Stillinger-Weber (force field) predicts that CdHgTe<sub>2</sub> in No. 115 has a ΔH<sub>mix</sub> relative to CdTe (F-43m) and HgTe (F-43m) of 0.02 meV per atom.